We ran r²SCAN on the (100) face of cubic BaZrF6 (barium hexafluorozirconate) (Fm-3m) and found that its IP is 9.30 eV.
When BaPdSc2O6 (P21/c) is calculated with r²SCAN, the volume is 13.7 Å³/atom.